Calculations on the reaction C2H5* → H* + C2H4(g) (β-hydride elimination; the group's β H atom goes to a surface Ge atom that is two bonds from its site) at the two atoms of one dimer (Ge-C2H5 and Ge-H) on clean Ge(001)-(2×1) apart from the reaction site (2.56 nm² surface cell) with rev-vdW-DF2//r2SCAN+rVV10 (remark: not checked against measurements) yield an energy of reaction to the separated products of 1.76 eV, an E_rxn, adsorbed final state, no desorption of 1.24 eV and an energy required to desorb the gaseous product of 0.51 eV.
With B2GP-PLYP-D3(BJ)//ωB97X-D3(BJ), we obtain for the gas-phase dissociative electron attachment e⁻ + AlH(SiMe3) → Al(SiMe3)⁻ + H (remark: not checked against measurements) a minimum energy thermochemically required for the reaction at 0 K of 1.75 eV.
With PBEsol on r2SCAN geometries, we obtain for Si on Mo's site at the top of the slip by 1/2[11-1] on (112) in Mo (space group Im-3m) (remark: not checked against measurements) an E_seg at the site nearest the fault plane, negative for binding of -0.725 eV.
Calculations on Fe on Ga's site in β-Ga2O3 (space group C2/m) (octahedral Ga site, charge +2, 3 unpaired electrons, no free-carrier scattering, averaged over directions) with HSE06 (partly with r2SCAN force constants) + T-matrix and Boltzmann transport (remark: the same calculation in r2SCAN missed its lab check on dopants that give free carriers; the defect's scattering is probably a little low; leaves out scattering by the defect's spin or reorientation; the change in the bonds probably reaches beyond the atoms calculated) yield a n_defect for a 10% reduction in κL at 300 K of 8.7e+19 cm^-3.
Calculations on the gas-phase dissociation Ge(allyl)2 → Ge(allyl) + allyl with PBE0-D3(BJ)//ωB97X-D3(BJ) (remark: not checked against measurements) yield a bond dissociation energy (BDE) at 0 K of 1.93 eV.
Calculations on the formation of the SiH3⁺/SiF2⁻ ion pair in electron collisions with free Si(SiH3)F2 molecules with r2SCAN-D4//ωB97X-D3(BJ) (remark: not checked against measurements) yield a minimum energy thermochemically required for the reaction at 0 K of 9.22 eV.
Calculations on the reaction C4H11O3Si* + H* → Si(nBu)(OH)3 at a full inhibitor layer of butyltrihydroxysilane (bound by Si(nBu)(OH)3 + H* → SiC4H11O2* + H2O; 2.8 per nm²) on a-SiO2 (4.1 OH/nm²) (1.45 nm² supercell) with transition-state theory on rev-vdW-DF2//r2SCAN+rVV10 (remark: r2SCAN+rVV10 missed its lab check on layers' densities and losses; a higher saddle may lie on the way; one patch of a glass that a learned potential made; the saddle covers only part of the step; the slab has a lower form) yield a log10 of net reaction events per site per second at 150 °C, disregarding competing reactions of -10.7, a log10 of net reaction events per site per second at 250 °C, disregarding competing reactions of -4.7, a log10 of net reaction events per site per second at 350 °C, disregarding competing reactions of -0.6 and a log10 of net reaction events per site per second at 450 °C, disregarding competing reactions of 2.1.
Calculations on Al(CH3CH(CH2)CH3)2(dmap) adsorbed on Al/Ni-terminated NiAl(110) (dmap: 1-dimethylamino-2-propoxide) with r2SCAN+rVV10//rev-vdW-DF2 (remark: the same calculation in rev-vdW-DF2 missed its lab check on binding energies) yield a Gibbs free energy change on adsorption (harmonic) at 200 °C and 10 Pa of -0.45 eV, a Gibbs free energy change on adsorption (harmonic) at 300 °C and 10 Pa of -0.14 eV and a Gibbs free energy change on adsorption (harmonic) at 400 °C and 10 Pa of 0.16 eV.
With r2SCAN+rVV10//rev-vdW-DF2, we obtain for CH3CH(a) → CH3C(a) + H(a) on the Cu(111) facet (remark: not checked against measurements) a ΔE of reaction with adsorbates at infinite separation of 0.12 eV.
Calculations on the etch step (*Si)SiF3 + HF(g) + NH3(g) → *SiH + NH3(g) + SiF4(g) (HF breaking the last Si-Si back bond, with NH3 as the proton's relay; once the site has reacted with 2 HF) on (2×1)-reconstructed Si(100) carrying one H on every dimer atom (1.18 nm² surface cell) with HSE06-D3(BJ)//r2SCAN+rVV10 (remark: not checked against measurements) yield an E_ads of both molecules together before reaction (negative if bound) of -0.90 eV, a net reaction energy including product desorption, relative to the separated reactants of -1.29 eV, a final-state energy before desorption, relative to the separated reactants of -1.78 eV and a total desorption energy of both volatile products of 0.49 eV.
Calculations on dissolved Li in TiN (space group Fm-3m) (rich limits set by the pure elements or spontaneous vacancies, ignoring other compounds) with r²SCAN (remark: this method missed its lab check) yield an activation energy for Ti-vacancy-mediated diffusion at equilibrium under Ti-rich conditions, referenced to the most stable site of 5.59 eV and an equilibrium activation energy for diffusion by the Ti vacancy mechanism, relative to its most stable site (N-rich limit) of 3.38 eV.
With HSE06 on r2SCAN+rVV10 geometries, we obtain for a free-standing (001) slab of polar orthorhombic (Pca21) HfO2 with 6 cation layers (polar c axis, -3% in-plane biaxial strain, 1 OH⁻ on the P+ face and 1 H⁺ on the P− face per 25 Å²) (remark: not checked against measurements) a specific surface energy (mean of both faces, relative to the equally strained crystal and free H2O at 0 K) of 1.3 J/m^2, an energy relative to the bulk monoclinic (P21/c) phase without strain and free H2O at 0 K of 502.7 meV per cation and an energy of the bulk counterpart under the same strain above the strain-free bulk P21/c phase of 176.0 meV per cation.
Calculations on the reaction Rh(CH2CHCH2)3(g) + 51/2 H2O2(g) → Rh(s) + 9 CO2(g) + 33 H2O(g) with ωB97M-V with measured sublimation enthalpies (remark: this method missed its lab check) yield a reaction enthalpy ΔH at T = 298 K of -85.39 eV.
Calculations on the Ni/Si-terminated NiSi(111) slab with C substituted for one of its top-layer Si atoms (indexed with b < a < c, C off-site after relaxation) with BEEF-vdW on rescaled rev-vdW-DF2 geometries (remark: the same calculation in rev-vdW-DF2 missed its lab check on pure metals) yield a substitution energy E_subst with CH4 gas minus 2 H2 as the C source and solid Si as the Si sink of 3.28 eV and a segregation energy E_seg with respect to the same type of site at a depth of 4.9 Å (negative if this site is favoured) of -1.11 eV.
Calculations on the reaction Mo(CO)6 → Mo(CO)5* + CO* at a full inhibitor layer of bis(dimethylamino)dimethylsilane (bound by SiMe2(NMe2)2 → SiC4H12N* + C2H6N*; 1.3 per nm²), less one molecule per cell, on clean (110) facet of W (1.48 nm² supercell) with optB88-vdW//r2SCAN+rVV10 (remark: not checked against measurements) yield a ΔE, separated reactants → adsorbed products of -4.73 eV.
With a collision-limit estimate on ωB97M-V//PBE0-D3(BJ), we obtain for the gas-phase reaction TiCp(OtBu)3 → TiCp(OtBu)2 + OtBu (remark: not checked against measurements) a log10 of an upper bound on the high-pressure rate constant in s⁻¹ at 200 °C of -16.7, a log10 of an upper bound on the high-pressure rate constant in s⁻¹ at 300 °C of -10.2 and a log10 of an upper bound on the high-pressure rate constant in s⁻¹ at 400 °C of -5.6.
Calculations on a surface Ti atom (bonded to 5 O, and to O of the adsorbate; 1.5 Å below the adsorbate-free surface's top heavy atom) beside the adsorbed product of the step O-TiCl3* + H2O → O-TiCl2(OH)* + HCl (earlier: TiCl4 binds at O-H and loses Cl as HCl) on hydroxylated anatase TiO2(001) surface (4.7 terminal OH/nm²) (coverage 0.78 × 10¹⁴ cm⁻²) with HSE06 ΔSCF on r2SCAN+rVV10 geometries (remark: its lab check passed, but had no case like this; the real surface's full reconstruction is left out; its calibration, in a metal, may not carry over; the product may have lower forms; less sure for a transition metal in a compound) yield a Ti 2p3/2 core-electron binding energy (CEBE) from the adsorbate-free substrate's vacuum level on a scale anchored to one measured line of 463.89 eV.
Calculations on cleavage of hydrogen from surface-bound Ru(C2H5)Cl(CO)3, with Ru(C2H4)Cl(CO)3 and H both staying adsorbed, on RuAl(100) terminated by aluminum with optB88-vdW//rev-vdW-DF2 (remark: the same calculation in rev-vdW-DF2 missed its lab check) yield an activation energy (Ea) relative to the adsorbed reactant state of 1.64 eV.
With HSE06+D3(BJ)//r2SCAN+rVV10, we obtain for Ru4 cluster adsorbed on clean MgO(100) (unreacted on the surface) (remark: the same calculation in r2SCAN+rVV10 missed its lab check; the program warned about an electronic state) an energy of the heaped or upright form less the flat-lying form of -0.35 eV.
Calculations on the gas-phase reaction Cu(MeCp)2 → Cu(MeCp) + MeCp with PBE0-D3(BJ) yield a r_min(Cu–C), leaving ligand, reactant of 2.030 Å, a largest Cu-C separation between the centre and the leaving ligand in the reactant of 3.033 Å, an overall Wiberg-Mayer bond order between the leaving ligand and the rest of the complex of 0.77, a Bader fragment charge of the leaving ligand before dissociation of -0.27 e and a bond snapping energy (electronic, unrelaxed fragments) of 249 kJ/mol.
Calculations on gaseous Ir(CO)2 (name: dicarbonyliridium) with CCSD(T)//ωB97X-D3(BJ) (remark: not checked against measurements; a ground state's spin is unsure; the ion may have a lower form) yield an adiabatic ionisation energy of 8.44 eV.
With r2SCAN + Landauer transport, we obtain for the asymmetric 61.9° grain boundary (1 -5 5)/(-7 -1 1) (Σ17) in fluorite CoSi2 (remark: this method missed its lab check on pure metals' clean boundaries; may depend on the cell's size; a form of nearly equal energy has another resistance; may not be converged) a RA of 2.97 fΩ m², an average reflection probability R for electrons incident from the (1 -5 5) grain of 70.4 %, an average reflection probability R for electrons incident from the (-7 -1 1) grain of 70.1 % and a Landauer conductance per unit area of 0.2368 ×10¹⁵ S/m².
Calculations on the P21/c monoclinic phase of Hf0.5Zr0.5O2 with Ho dopants at 6.25% of cation sites and charge-neutralizing O vacancies at 1.56% of sites (zero pressure, one Hf15Zr15Ho2O63 SQS) with GGA-PBEsol yield an average low-frequency dielectric constant at constant strain of 19.0, a lowest principal clamped static permittivity ε^S of 16.1, an ε2^S (static, ε1^S ≤ ε2^S ≤ ε3^S, principal values) of 19.6 and a largest principal static εr at constant strain of 21.3.
Calculations on SiCl4 adsorbed on amorphous Si3N4 with 4.3 NH2 and 4.3 NH per nm² (1.16 nm² cell) with transition-state theory on r2SCAN+rVV10 (remark: not checked against measurements; includes a surface proton's move; one patch of a glass that a learned potential made; the slab has a lower form) yield an Arrhenius E_des for intact molecular desorption at 250 °C of 0.92 eV, a lg(A/s⁻¹) for desorption of the undissociated molecule, T = 250 °C of 16.9, a log10 of the rate constant for non-dissociative desorption in s⁻¹ at 150 °C of 5.9, a log10 of the rate constant for non-dissociative desorption in s⁻¹ at 250 °C of 8.0, a log10 of the rate constant for non-dissociative desorption in s⁻¹ at 350 °C of 9.4 and a log10 of the rate constant for non-dissociative desorption in s⁻¹ at 450 °C of 10.4.
With GGA-PBEsol, we obtain for Si randomly substituted for Sc in ScSi (scandium silicide) (space group Cmcm, orthorhombic) (Sc-site fraction 12%, overall site fraction 6.2/100) (remark: many defects may have changed form on relaxing) a smallest nearest-neighbour separation between scandium atoms of 3.21 Å, a minimum Sc–Si nearest-neighbor distance of 2.64 Å and a smallest nearest-neighbour separation between silicon atoms of 2.29 Å.
Calculations on a bilayer of MoSSe (S-Mo-Se from the bottom) on MoSSe (Se-Mo-S from the bottom) with its upper layer shifted 1/6 of the cell's long diagonal from AbA AcA stacking (sites lettered from the bottom, anions in capitals, AbA BaB is at 1/3) with r2SCAN+rVV10 (remark: not checked against measurements) yield an energy relative to AbA BaB stacking of 44.41 meV per unit cell and a vdW gap d_vdW (atomic plane to atomic plane) of 3.428 Å.
Calculations on H3O⁺-promoted hydrolysis of the Si–O bond in the Ti silicate model cluster Si(OH)3-OTi(OH)3 in water (plus 3 explicit H2O, etchant conc. 1 M, proceeding associatively) with LC-ωPBE-D3(BJ)/SMD//B3LYP-D4 (remark: this method missed its lab check; in ωB97M-V/SMD it lies below a neighboring minimum, so is no barrier from that side; includes the metal's uptake of water; the metal may hold too few waters; forms with a further bridge, which can be much lower, were left out) yield a G(TS2) − G(separated reactants) for H transfer at 25 °C of 61.1 kJ/mol.
Calculations on a single Co adatom on one pseudomorphic layer of Cu grown on Ru(0001) with r2SCAN+rVV10 (remark: the added element's arrangement is assumed) yield a distance to the closest Cu atom at the energetically most favorable site of 2.35 Å, a height above the topmost atom of the clean surface at the most stable adsorption site of 1.68 Å, a q_Bader at the most stable adsorption site of 0.14 e, an adatom local spin magnetic moment, magnitude, by Hirshfeld analysis at the energetically most favourable site of 2.16 Bohr magnetons and a ΔE(hcp − fcc) of 0.013 eV.
Calculations on perovskite SrTiO3 with 2 interstitial H and 1 Sr vacancy in 4 formula units (lowest arrangement found, stress-free, space group Cm, pseudocubic axes a ≤ b ≤ c) with r2SCAN+rVV10 (remark: not checked against measurements; omits the quantum motion that keeps real SrTiO3 non-polar; includes local shifts around the defects) yield an avg. Ti polar shift ∥ a of 0.068 Å, a mean Ti polar displacement along the b axis of 0.153 Å and a mean polar off-centring of titanium along the c axis of 0.000 Å.
Calculations on an O vacancy holding one H in amorphous In-Zn oxide (In:Zn = 1:2) (21 sampled sites that can trap electrons, Fermi level at the conduction band minimum) with DD-PBE0 (remark: a learned potential made the glass; not checked against measurements) yield a sites stable in the +1 charge state, as a share of all sites of 100 %.
With r²SCAN, we obtain for wurtzite BeO alloyed with Zn at 33.3% of the cation sites (cell and ions relaxed to zero stress, one Be32Zn16O48 SQS cell, single ferroelectric domain) (remark: not checked against measurements) a piezoelectric stress coefficient e33 of 0.60 C/m2, a piezoelectric stress coefficient e31 of -0.36 C/m2, a piezoelectric stress coefficient e15 of -0.21 C/m2 and a clamped-film piezoelectric coefficient e31,f of -0.55 C/m2.
Calculations on tetragonal (P42/nmc) Hf0.5Zr0.5O2 with La on 6.25% of the cation sites, Ce on 3.12% of the cation sites and compensating vacancies on 1.56% of the O sites (stress-free, one quasi-random Zr15Hf14La2CeO63 cell) with r²SCAN (remark: the same calculation in r2SCAN+rVV10 missed its lab check) yield an average low-frequency dielectric constant at constant strain of 52.8, a lowest principal clamped static permittivity ε^S of 23.2, an ε2^S (static, ε1^S ≤ ε2^S ≤ ε3^S, principal values) of 55.9 and a largest principal static εr at constant strain of 79.3.